First-principles data

DFT-LDA gives CaRb2Cl2I2 (I4/mmm, tetragonal) a conduction-band effective mass of 0.33 m_e.
PBEsol+D3(BJ) gives In3NaP2Se2 (P-4m2, tetragonal) (remark: without LO-TO splitting) a top zone-centre optical mode of 336 cm⁻¹.
r2SCAN meta-GGA gives Al2AuZr2 (P4/mbm, tetragonal) a phonon-limited basal-plane resistivity at 300 K of 105.9 μΩ cm, a phonon resistivity ρph parallel to c at T = 300 K of 28.21 μΩ cm, an electron-phonon coupling strength λ of 0.275 and an electron mean free path λ (300 K) of 7.279 nm.
vdW-DF3-opt2 gives Cd3SeC3 (P-6m2) a formation energy from the elements of 0.80 eV atom⁻¹.
HSE06 hybrid DFT predicts that ordered Mg0.5Cd0.5O (I-42d, tetragonal) has a calculated direct gap Eg,dir of 2.670 eV.
HSE06+D3(BJ) gives GaAuSSe (P6_3mc, hexagonal) a formation energy from the elements of -0.03 eV atom⁻¹.
DFT (PBEsol) gives ZnCa2O3 (Immm, orthorhombic) a formation energy from the elements of -2.45 eV atom⁻¹.
HSE06 hybrid DFT gives ZnO (P3m1, trigonal) (-1.2% isotropic strain within the (0001) plane) a unit-cell parameter a of 3.199 Å, a c of 13.28 Å, a volumetric mass density of 5.742 g cm⁻³, an avg. NN distance rNN of 1.969 Å, a d_min(Zn–first shell) of 1.968 Å and a distance from Zn to its farthest first-shell neighbor of 1.976 Å. When unstrained ZnO (zincite, P63mc) is measured, the density is 5.68 g/cm³ (from specific gravity).
rVV10 predicts that Pb5SnO8 (P-1, triclinic) has a bulk modulus B of 30 GPa.
PET-OMAD-S (machine-learned potential) predicts that ordered In0.5Ga0.5S (I4/mcm, tetragonal) has a formation energy from the elements of -0.60 eV atom⁻¹.
PET-OMAD-S (machine-learned potential) predicts that BeMgGe2P4 (I-4, tetragonal) has a formation energy from the elements of -0.24 eV atom⁻¹.
PET-OMAD-S (machine-learned potential) gives Ru2La2GeSi (P4mm, tetragonal) (remark: without LO-TO splitting) a top zone-centre optical mode of 337 cm⁻¹.
DFT (PBEsol) gives NbW2 (Cmmm, orthorhombic) (constrained to the W2Mo lattice) an electron-phonon coupling strength λ of 0.204 and an electron mean free path λ (300 K) of 23.93 nm.
DFT (PBEsol) predicts that Rh4Sc4TeS3 (P-43m, cubic) has a bulk modulus B of 129 GPa.
AM05+SOC predicts that IrSrLiH6 (F-43m, cubic) has a V/N of 10.7 Å^3/atom.
HSE06 hybrid DFT gives HfLuN (P-6m2, hexagonal) (constrained to the ScHfN lattice) a calculated bandgap of 0.00 eV.